r2SCAN+U gives NiF3 [C2/c] a largest atomic moment of 1.00 μB, a magnetisation of 0.27 T and a size of the spin polarisation at Fermi level of 100 %.

r²SCAN gives La2AuRuO6 [Pnnm] a magnetic moment of 0.00 μB/atom.